Calculations on an isolated sheet of InSb2Se (two layers, turned 180°, Sb over Se) with r²SCAN+D4 (remark: doubtful) yield an electron work function of 5.33 eV.

With PET-OMat-S (machine-learned potential), we obtain for Cd4Ir (No. 68) a formation energy of 0.15 eV/atom.

Calculations on In2Cu2Au2NiCo (No. 115) (1 + 1 superlattice) with MACE-MPA-0 (machine-learned potential) (remark: not the ground state; doubtful: it relaxed to a cell whose proportions differ from the given one's by over 8%) yield a formation energy of 0.00 eV/atom.

With hybrid DFT (HSE06), we obtain for Ga4Co2Mg2SrBa (No. 123) (1 + 1 superlattice) a calculated band gap E_g of 0.00 eV.

With DFT (r2SCAN), we obtain for BiSnIn4Au4 (No. 156) (2 + 2 superlattice) a formation energy of -0.05 eV/atom.

With r²SCAN-L, we obtain for Sn2Hf2S2Se5Te (No. 156) (4 + 4 superlattice) (remark: doubtful: it includes the strain energy of another functional's geometry) a formation energy of -0.92 eV/atom.

With PET-OMat-S (machine-learned potential), we obtain for In3Au2 (No. 164) a Hill-averaged shear modulus G_H of 7.78 GPa, an aggregate Young's modulus Y (VRH) of 22.18 GPa, a second-order elastic constant C11 of 65.07 GPa, a second-order elastic constant C12 of 43.76 GPa, a second-order elastic constant C13 of 41.76 GPa and a second-order elastic constant C33 of 64.94 GPa.

With hybrid DFT (HSE06), we obtain for Ga2RuNiSc2 (No. 51) (1 + 1 superlattice) a calculated band gap E_g of 0.00 eV.

With DFT-PBEsol, we obtain for MgTaAu2 (P4/mmm) a B_0 of 139 GPa.

Calculations on Co3Mo2Nb (No. 187) with DFT (r2SCAN) yield a calculated band gap E_g of 0.00 eV.

Calculations on an isolated sheet of SnNi2Te2 (two layers, turned 180°, Te over Te) with r²SCAN+D3(BJ) yield a N(E) within ~0.2 eV of E_F of 0.605 states/eV per atom and an interlayer binding energy of the bilayer of 0.318 J m-2.

With DFT-PBEsol, we obtain for AlCuNiHf (No. 164) a formation energy of -0.51 eV/atom.

Calculations on InN (No. 136) with hybrid DFT (HSE06) yield a calculated band gap E_g of 0.85 eV. As measured, InN (phase not stated) has a band gap of 0.7 eV (approximate, revised value).

Calculations on wurtzite GaAs with HSE03 yield a calculated band gap E_g of 1.12 eV. Experimentally, GaAs (sphalerite, F-43m) has a band gap of 1.43 eV (at Γ).

Calculations on W3Pb (Pm-3n) with WC yield a N(E) within ~0.4 eV of E_F of 0.589 states/eV per atom.

With vdW-DF3-opt2, we obtain for zincblende CdSe (No. 216) an aggregate compressional wave velocity V_P of 3.504 km s⁻¹, a speed of sound (shear waves, polycrystal) of 1.599 km s⁻¹ and a θ_D^el of 174.6 K. As measured, CdSe (P63mc) has a longitudinal speed of sound of 3.57 km/s (single crystal, low temperature, resonant Brillouin scattering), a transverse speed of sound of 1.54 km/s (single crystal, 300 K, piezoelectrically active shear mode) and a Debye temperature of 181.7 K (at 0 K).